formula; case; functional; remark; log10 of the per-collision reaction probability at 100 °C in the high-pressure limit; log10 of the per-collision reaction probability at 200 °C in the high-pressure limit; log10 of the per-collision reaction probability at 300 °C in the high-pressure limit; log10 of the per-collision reaction probability at 400 °C in the high-pressure limit
gas-phase reaction Mo(MeCp)(CO)2(NO) + SiH(OSiH3)3 → MoH(CO)2(NO) + Si(OSiH3)3(cyclo[C(CH3)CHCHCHCH]); "second reactant: a molecular model of a hydride; surface modeled: silica"; transition-state theory with Eckart tunneling on ωB97M-V//ωB97X-D3(BJ); not checked against measurements; -39.7; -32.4; -28.1; -25.1